First-principles data

At the rSCAN level, a 2D form of PtSSe (double layer, interlayer rotation 180°, Se–Se eclipsed across the interface) (remark: doubtful) shows an ionization potential of 6.2 eV. According to SCAN, a sheet of BiInSeTe2 (two layers, turned 180°, Te over Se) (remark: doubtful) has an ionization potential of 5.7 eV. At the revPBE+D3(BJ) level, a 2D form of BrPZn₂ (remark: doubtful) shows an ionization potential of 4.2 eV. At the HSE06+D3(BJ) level, a 2D form of bismuth(III) sulfide (bilayer, parallel stacking, S over S) shows an ionization potential of 6.7 eV.